Simulation summary

formula; case; theory; remark; result
TiN(100) (clean surface); "reaction RuO4 → RuO3* + O* at a full inhibitor layer of 1-octanethiol (bound by OctSH → C8H17S* + ½ H2; 5.6 per nm²), less one molecule per cell,, 1.78 nm² supercell, gas pressure 10 Pa"; transition-state theory on rev-vdW-DF2//r2SCAN+rVV10; "not checked against measurements; from a constrained structure, not a true saddle; the reference layer relaxed to a lower form; with estimated vibrations"; "Arrhenius activation energy of the reaction from the adsorbed state (250 °C) 1.20 eV; log10 of the rate constant of the reaction from the adsorbed state in s⁻¹ (250 °C) 1.7; log10 of the reverse rate constant in s⁻¹ (250 °C) 8.1; log10 of the forward rate per site in s⁻¹, ignoring the reverse reaction (250 °C) 1.7"
Ru(10-10) (clean surface); "reaction HfCl4 → HfCl3* + Cl* at a full inhibitor layer of aniline (bound by aniline → C6H6N* + ½ H2; 3.3 per nm²), less one molecule per cell,, 0.92 nm² supercell, gas pressure 10 Pa"; transition-state theory on optB88-vdW//r2SCAN+rVV10; "not checked against measurements; its electronic state is in doubt; r2SCAN+rVV10's magnetism here may be an artefact; with estimated vibrations"; "Arrhenius activation energy of the reaction from the adsorbed state (250 °C) 0.49 eV; log10 of the rate constant of the reaction from the adsorbed state in s⁻¹ (250 °C) 8.4; log10 of the reverse rate constant in s⁻¹ (250 °C) 3.4; log10 of the forward rate per site in s⁻¹, ignoring the reverse reaction (250 °C) 4.1"
W(110), with half a layer of O in threefold hollows (2×1); "reaction Hf(NMe2)4 → C8H23HfN4* + H* (by C-H scission, on the surface's metal atoms; Hf(NMe2)4 = tetrakis(dimethylamido)hafnium) at a full inhibitor layer of aniline (bound by aniline → C6H6N* + ½ H2; 3.5 per nm²), 1.70 nm² cell, gas at 10 Pa"; transition-state theory on r2SCAN+rVV10; "not checked against measurements; with estimated vibrations"; "Arrhenius activation energy of the reaction from the adsorbed state (250 °C) 1.73 eV; log10 of the prefactor of the reaction from the adsorbed state in s⁻¹ (250 °C) 8.1; log10 of the rate constant of the reaction from the adsorbed state in s⁻¹ (250 °C) -8.6; log10 of the reaction probability per collision (250 °C) -22.4"
methylated amorphous SiO2 (a model of SiOCH), with 2.8 Si-CH3 and 1.4 OH per nm²; reaction Mo(PhEt)2 → Mo(PhEt)* + PhEt (Mo(PhEt)2 = bis(ethylbenzene)molybdenum), 1.45 nm² cell, gas at 10 Pa; transition-state theory on r2SCAN+rVV10; "this method missed its lab check on sticking probabilities; a higher saddle may lie on the way; a lower path may exist; an approximate top, which may be no true saddle; one patch of a glass that a learned potential made; the saddle covers only part of the step; the saddle may be that of another motion; the slab may have a lower form"; "Arrhenius activation energy of the reaction from the adsorbed state (250 °C) 2.36 eV; log10 of the reverse rate constant in s⁻¹ (250 °C) 12.2; log10 of the reaction probability per collision (250 °C) -21.0"
OH-terminated amorphous HfO2 (6.7 OH nm⁻²); "reaction O-H* + ZnEt2 → O-ZnEt* + C2H6 (ZnEt2 = diethylzinc) at a full inhibitor layer of (dimethylamino)trimethylsilane (bound by SiMe3(NMe2) + H* → SiC3H9* + C2H7N; 2.5 per nm²), 1.19 nm² supercell, gas pressure 10 Pa"; transition-state theory on ωB97M-V//r2SCAN+rVV10; "not checked against measurements; one patch of a glass that a learned potential made; with estimated vibrations"; "Arrhenius activation energy of the reaction from the adsorbed state (250 °C) 0.54 eV; log10 of the rate constant of the reaction from the adsorbed state in s⁻¹ (250 °C) 5.8; log10 of the reverse rate constant in s⁻¹ (250 °C) -5.4; log10 of the reaction probability per collision (250 °C) -5.7"